Computed values

At the DFT (PBEsol) level, Zr migration by the vacancy mechanism in wurtzite GaN (P63mc) (path: the lowest for long-range travel, on Ga's site, paired with a vacancy of Ga, charge -2) (remark: a rival form or path lies close; not checked against measurements) shows a ΔP$_{min}$, lowest principal value of the transition-state elastic dipole tensor less the orientational average of the ground-state one (P > 0 for expansion) of -3.3 eV, an intermediate principal value of the saddle-point elastic dipole tensor relative to the orientation-averaged ground state (positive = expansive) of 0.8 eV and a largest eigenvalue of ΔP$_{ij}$ = P$_{ij}$(saddle) − ⟨P$_{ij}$(ground state)⟩ averaged over orientations (positive for lattice expansion) of 15.1 eV. According to HSE06 hybrid DFT, Ar migration by the interstitial mechanism in HfO2 (Pca21) (path: the lowest for long-range travel along one line, charge 0) (remark: not checked against measurements) has a ΔP$_{min}$, lowest principal value of the transition-state elastic dipole tensor less the orientational average of the ground-state one (P > 0 for expansion) of -14.9 eV, an intermediate principal value of the saddle-point elastic dipole tensor relative to the orientation-averaged ground state (positive = expansive) of 5.9 eV and a largest eigenvalue of ΔP$_{ij}$ = P$_{ij}$(saddle) − ⟨P$_{ij}$(ground state)⟩ averaged over orientations (positive for lattice expansion) of 11.5 eV. According to DFT (PBEsol), W migration by the interstitial mechanism in diamond cubic Si (Fd-3m) (path: the lowest for long-range travel, charge +1) (remark: a change of spin could lower the barrier; the same calculation in r2SCAN missed its lab check) has a ΔP$_{min}$, lowest principal value of the transition-state elastic dipole tensor less the orientational average of the ground-state one (P > 0 for expansion) of 4.7 eV, an intermediate principal value of the saddle-point elastic dipole tensor relative to the orientation-averaged ground state (positive = expansive) of 4.7 eV and a largest eigenvalue of ΔP$_{ij}$ = P$_{ij}$(saddle) − ⟨P$_{ij}$(ground state)⟩ averaged over orientations (positive for lattice expansion) of 12.2 eV. According to DFT (PBEsol), B migration by the interstitial mechanism in rutile GeO2 (P42/mnm) (path: the lowest for long-range travel along one line, charge +3) (remark: not checked against measurements) has a ΔP$_{min}$, lowest principal value of the transition-state elastic dipole tensor less the orientational average of the ground-state one (P > 0 for expansion) of -3.0 eV, an intermediate principal value of the saddle-point elastic dipole tensor relative to the orientation-averaged ground state (positive = expansive) of -1.8 eV and a largest eigenvalue of ΔP$_{ij}$ = P$_{ij}$(saddle) − ⟨P$_{ij}$(ground state)⟩ averaged over orientations (positive for lattice expansion) of 8.4 eV. According to r2SCAN meta-GGA, vacancy-mediated boron diffusion on the carbon sublattice in 3C-silicon carbide (F-43m, cubic) (path: the lowest for long-range travel, charge +1) (remark: not checked against measurements) has a ΔP$_{min}$, lowest principal value of the transition-state elastic dipole tensor less the orientational average of the ground-state one (P > 0 for expansion) of -10.9 eV, an intermediate principal value of the saddle-point elastic dipole tensor relative to the orientation-averaged ground state (positive = expansive) of -4.6 eV and a largest eigenvalue of ΔP$_{ij}$ = P$_{ij}$(saddle) − ⟨P$_{ij}$(ground state)⟩ averaged over orientations (positive for lattice expansion) of 28.9 eV. According to DFT (PBEsol), H$_{i}$ diffusion in TiN (titanium nitride) (path: the lowest for long-range travel) (remark: a rival form or path lies close; not checked against measurements) has a ΔP$_{min}$, lowest principal value of the transition-state elastic dipole tensor less the orientational average of the ground-state one (P > 0 for expansion) of -1.0 eV, an intermediate principal value of the saddle-point elastic dipole tensor relative to the orientation-averaged ground state (positive = expansive) of 0.8 eV and a largest eigenvalue of ΔP$_{ij}$ = P$_{ij}$(saddle) − ⟨P$_{ij}$(ground state)⟩ averaged over orientations (positive for lattice expansion) of 0.8 eV. According to HSE06 hybrid DFT, H$_{i}$ diffusion in GaAs (gallium arsenide) (path: the lowest for long-range travel, charge +1) (remark: the same calculation in r2SCAN missed its lab check) has a ΔP$_{min}$, lowest principal value of the transition-state elastic dipole tensor less the orientational average of the ground-state one (P > 0 for expansion) of -5.9 eV, an intermediate principal value of the saddle-point elastic dipole tensor relative to the orientation-averaged ground state (positive = expansive) of -1.5 eV and a largest eigenvalue of ΔP$_{ij}$ = P$_{ij}$(saddle) − ⟨P$_{ij}$(ground state)⟩ averaged over orientations (positive for lattice expansion) of -1.5 eV. According to DFT (PBEsol), vacancy-mediated beryllium diffusion on the aluminum sublattice in AlN (aluminum nitride) (path: the lowest for long-range travel within one plane, charge -4) (remark: the pair may not be bound; a rival form or path lies close; not checked against measurements) has a ΔP$_{min}$, lowest principal value of the transition-state elastic dipole tensor less the orientational average of the ground-state one (P > 0 for expansion) of -10.6 eV, an intermediate principal value of the saddle-point elastic dipole tensor relative to the orientation-averaged ground state (positive = expansive) of 4.3 eV and a largest eigenvalue of ΔP$_{ij}$ = P$_{ij}$(saddle) − ⟨P$_{ij}$(ground state)⟩ averaged over orientations (positive for lattice expansion) of 4.9 eV. At the r2SCAN meta-GGA level, vacancy-mediated nitrogen diffusion on the oxygen sublattice in alpha-aluminum oxide (R-3c, rhombohedral) (path: the lowest for long-range travel, charge +1) (remark: a rival form or path lies close; not checked against measurements) shows a ΔP$_{min}$, lowest principal value of the transition-state elastic dipole tensor less the orientational average of the ground-state one (P > 0 for expansion) of 0.9 eV, an intermediate principal value of the saddle-point elastic dipole tensor relative to the orientation-averaged ground state (positive = expansive) of 11.4 eV and a largest eigenvalue of ΔP$_{ij}$ = P$_{ij}$(saddle) − ⟨P$_{ij}$(ground state)⟩ averaged over orientations (positive for lattice expansion) of 17.5 eV. According to r2SCAN meta-GGA, Ru$_{i}$ diffusion in Ge (germanium) (path: the lowest for long-range travel, charge 0) (remark: this method missed its lab check) has a ΔP$_{min}$, lowest principal value of the transition-state elastic dipole tensor less the orientational average of the ground-state one (P > 0 for expansion) of 1.9 eV, an intermediate principal value of the saddle-point elastic dipole tensor relative to the orientation-averaged ground state (positive = expansive) of 2.9 eV and a largest eigenvalue of ΔP$_{ij}$ = P$_{ij}$(saddle) − ⟨P$_{ij}$(ground state)⟩ averaged over orientations (positive for lattice expansion) of 5.7 eV. At the HSE06 hybrid DFT level, C$_{i}$ diffusion in ZnO (zinc oxide) (path: the lowest for long-range travel within one plane, charge +4) (remark: a rival form or path lies close; not checked against measurements) shows a ΔP$_{min}$, lowest principal value of the transition-state elastic dipole tensor less the orientational average of the ground-state one (P > 0 for expansion) of -5.4 eV, an intermediate principal value of the saddle-point elastic dipole tensor relative to the orientation-averaged ground state (positive = expansive) of -2.4 eV and a largest eigenvalue of ΔP$_{ij}$ = P$_{ij}$(saddle) − ⟨P$_{ij}$(ground state)⟩ averaged over orientations (positive for lattice expansion) of 1.8 eV. According to r2SCAN meta-GGA, He$_{i}$ diffusion in ordered Hf$_{0.5}$Zr$_{0.5}$O$_{2}$ (Pc, monoclinic) (an ordered alloy, path: the lowest for long-range travel within one plane, charge 0) (remark: a rival form or path lies close; not checked against measurements) has a ΔP$_{min}$, lowest principal value of the transition-state elastic dipole tensor less the orientational average of the ground-state one (P > 0 for expansion) of -10.1 eV, an intermediate principal value of the saddle-point elastic dipole tensor relative to the orientation-averaged ground state (positive = expansive) of -2.3 eV and a largest eigenvalue of ΔP$_{ij}$ = P$_{ij}$(saddle) − ⟨P$_{ij}$(ground state)⟩ averaged over orientations (positive for lattice expansion) of 3.0 eV. According to r2SCAN meta-GGA, K migration by the interstitial mechanism in zinc-blende SiGe (F-43m) (an ordered alloy, path: the lowest for long-range travel, charge +1) (remark: a rival form or path lies close; not checked against measurements) has a ΔP$_{min}$, lowest principal value of the transition-state elastic dipole tensor less the orientational average of the ground-state one (P > 0 for expansion) of -11.6 eV, an intermediate principal value of the saddle-point elastic dipole tensor relative to the orientation-averaged ground state (positive = expansive) of 8.5 eV and a largest eigenvalue of ΔP$_{ij}$ = P$_{ij}$(saddle) − ⟨P$_{ij}$(ground state)⟩ averaged over orientations (positive for lattice expansion) of 8.5 eV. At the HSE06 hybrid DFT level, vacancy-mediated phosphorus diffusion on the nitrogen sublattice in c-boron nitride (path: the lowest for long-range travel, charge +1) (remark: not checked against measurements) shows a ΔP$_{min}$, lowest principal value of the transition-state elastic dipole tensor less the orientational average of the ground-state one (P > 0 for expansion) of -10.4 eV, an intermediate principal value of the saddle-point elastic dipole tensor relative to the orientation-averaged ground state (positive = expansive) of -0.2 eV and a largest eigenvalue of ΔP$_{ij}$ = P$_{ij}$(saddle) − ⟨P$_{ij}$(ground state)⟩ averaged over orientations (positive for lattice expansion) of 37.2 eV. According to DFT (PBEsol), vacancy-mediated hafnium diffusion on the lanthanum sublattice in hexagonal lanthana (P-3m1, trigonal) (path: the lowest for long-range travel within one plane, charge -2) (remark: a rival form or path lies close; not checked against measurements) has a ΔP$_{min}$, lowest principal value of the transition-state elastic dipole tensor less the orientational average of the ground-state one (P > 0 for expansion) of 5.8 eV, an intermediate principal value of the saddle-point elastic dipole tensor relative to the orientation-averaged ground state (positive = expansive) of 8.6 eV and a largest eigenvalue of ΔP$_{ij}$ = P$_{ij}$(saddle) − ⟨P$_{ij}$(ground state)⟩ averaged over orientations (positive for lattice expansion) of 24.4 eV. At the RPBE level, N$_{i}$ diffusion in α-tantalum (path: the lowest for long-range travel) (remark: the same calculation in PBEsol missed its lab check) shows a ΔP$_{min}$, lowest principal value of the transition-state elastic dipole tensor less the orientational average of the ground-state one (P > 0 for expansion) of 0.9 eV, an intermediate principal value of the saddle-point elastic dipole tensor relative to the orientation-averaged ground state (positive = expansive) of 4.5 eV and a largest eigenvalue of ΔP$_{ij}$ = P$_{ij}$(saddle) − ⟨P$_{ij}$(ground state)⟩ averaged over orientations (positive for lattice expansion) of 4.5 eV.